Simulation summary

DFT (PBEsol) predicts that the trigonal ordered In₀.₅Ga₀.₅N (112̄0) surface (space group P3m1, trigonal) (10.1 Å thick film) has an average distance from each atom to its closest neighbor of 1.959 Å, a slab thickness d between the centres of the outermost atoms of 8.755 Å and a shortest interatomic distance of 1.851 Å.

revPBE predicts that orthorhombic Al₃As₂P (space group Cmc2₁, orthorhombic) has a low-frequency dielectric constant of 11.1.

LDA (VWN) predicts that trigonal Pb₃CSe (space group P3m1, trigonal) has a mean density of states in a window of roughly ±0.2 eV centred on EF of 0.393 states/eV per atom.

DFT-LDA predicts that a neutral aluminum vacancy in zinc-blende AlP (P-rich case, periodic cell with 54 atoms) (remark: doubtful: it includes the strain energy of another functional's geometry) has a ΔEf of 3.93 eV.

DFT (PBEsol) gives cubic Mn₃Si (space group Fm3̄m, cubic) (remark: doubtful) a mean density of states in a window of roughly ±0.2 eV centred on EF of 0.934 states/eV per atom, a Fermi velocity averaged over the Fermi surface of 1.820 10⁵ m/s, a spin polarization around the Fermi energy of 74.25 % and a maximum site-projected spin moment of 2.192 μ_B. Experiment gives it an ordered moment of 1.72 μB (DO3, for Mn, B site).

DFT (PBE) predicts that monoclinic ordered Hf₀.₅Zr₀.₅Se₂ (space group P2₁/m, monoclinic) has an average volume per atom of 23.5 Å3/atom.

PBE+D3(BJ) gives a sheet of trigonal ZrSeTe (space group P3m1, trigonal) (2L) a cleaving energy of 0.51 J/m².

r2SCAN meta-GGA predicts that a neutral gallium vacancy in rhombohedral GaBSb₂ (space group R3m, rhombohedral) (periodic cell with 28 atoms) has a mean density of states in a window of roughly ±0.4 eV centred on EF of 0.172 states/eV per atom.

DFT (PBE) predicts that the trigonal HfWC (112̄0) surface (space group P3m1, trigonal) (6.2 Å thick film) has a mean density of states in a window of roughly ±0.2 eV centred on EF of 0.633 states/eV per atom.

DFT (PBE) predicts that a (001) film of HfO₂ (~13 Å thick, outermost O replaced by S) has an average distance from each atom to its closest neighbor of 2.116 Å, a z_max − z_min of the atomic positions of 13.29 Å and a substituent–host NN distance in the slab of 2.415 Å.

DFT (PBEsol) gives the (0001) surface of α-Ga2O3 (space group R-3c) (4.5 Å film) an ionization potential (IP) of 6.20 eV.

DFT-LDA gives the (001) surface of Cu2Sb (space group P4/nmm) (6.1 Å film) (remark: doubtful: it includes the strain energy of another functional's geometry) a surface energy γ of 0.69 J/m².

PBE0 predicts that the (001) surface of MgGeO3 (space group C2/m) (22.9 Å film) has an ionization potential (IP) of 7.79 eV.

SevenNet-l3i5 (machine-learned potential) predicts that Cd4TeSe3 (space group P-43m) has an average volume per atom of 31.4 Å3/atom.

DFT (PBE) gives tetragonal ordered Al₀.₅Ga₀.₅P (space group P4̄m2, tetragonal) an average volume per atom of 20.9 Å3/atom.

DFT (PBEsol) gives monoclinic LaScTa₂O₈ (space group C2, monoclinic) (remark: doubtful) a hole effective mass mh* harmonically averaged over directions of 2.238 m_e.

DFT (PBEsol) predicts that a neutral Te vacancy in LaSbTe (space group P4/nmm) (24-atom cell) (remark: doubtful) has a mean density of states in a window of roughly ±0.4 eV centred on EF of 0.290 states/eV per atom.

rev-vdW-DF2 gives an indium atom occupying a molybdenum lattice site in hexagonal TiMoTe₄ (space group P6̄m2, hexagonal) (substitution level 1/4) a mean density of states in a window of roughly ±0.4 eV centred on EF of 0.702 states/eV per atom.

MACE-MPA-0 (machine-learned potential) gives the (110) surface of CaB6 (space group Pm-3m) (11.7 Å film) a surface energy γ of 2.46 J/m².

DFT (PBE) gives tetragonal Fe₂Co₃Al (space group P4/mmm, tetragonal) a bulk modulus K of 180 GPa.

r2SCAN meta-GGA gives orthorhombic PtSi a mean density of states in a window of roughly ±0.4 eV centred on EF of 0.219 states/eV per atom.

DFT (PBE) predicts that an aluminum atom occupying a silicon lattice site in orthorhombic ordered TiSi₀.₅Ge₀.₅ (space group Pmmm, orthorhombic) (25% Al doping) has a mean density of states in a window of roughly ±0.4 eV centred on EF of 0.659 states/eV per atom.

DFT-LDA gives a neutral hydrogen interstitial defect in hexagonal ReB₂ (Re-rich case, periodic cell with 24 atoms) (remark: doubtful: it includes the strain energy of another functional's geometry) a ΔEf of 0.57 eV.

DFT (PBEsol) gives the monoclinic NbAsP (100) surface (space group C2/m, monoclinic) (4.0 Å thick film) an E_vac − EF of 4.45 eV.

PET-OMat-S (machine-learned potential) predicts that monoclinic W₅Mo₂ (space group C2/m, monoclinic) has a GH of 136.1 GPa and a Hill Young's modulus EH of 351.5 GPa.

DFT-LDA predicts that Cd substituting for Ga (site 1 of 2) in Ag2Ga (space group P-62m) (1 in 9) has a ΔE_sub of -0.11 eV.

DFT (PBE) gives the trigonal Ga₂AlP₂Sb (112̄0) surface (space group P3m1, trigonal) (8.1 Å thick film) a theoretical VBM–CBM gap of 0.98 eV.

r2SCAN meta-GGA gives the monoclinic KO₃Cl (010) surface (5.6 Å thick film) an average distance from each atom to its closest neighbor of 1.717 Å, a slab thickness d between the centres of the outermost atoms of 5.046 Å and a shortest interatomic distance of 1.472 Å.

DFT (PBE) predicts that the tetragonal FeCu (110) surface (space group P4/mmm, tetragonal) (8.7 Å thick film) has an E_vac − EF of 4.21 eV.

DFT (PBEsol) predicts that a silicon atom occupying an indium lattice site in rhombohedral HgIn (space group R3̄m, rhombohedral) (6.25% Si doping, +2.4% biaxial strain in the (0001) plane) has a lattice constant a of 3.683 Å, a unit-cell edge length c of 12.68 Å, a mean dopant–neighbour distance over the 6 closest atoms of 2.822 Å and a ΔV_atom/V_atom of -1.128 %.

DFT (PBE) predicts that alpha-MoGe₂ has a theoretical VBM–CBM gap of 0.00 eV. When MoGe2 (phase not stated) is measured, the band gap is 0 eV (metallic, no gap).

DFT (PBE) gives the beta-NaFeO2-type LiInSe₂ (010) surface (12.8 Å thick film) a surface energy γ of 0.34 J/m².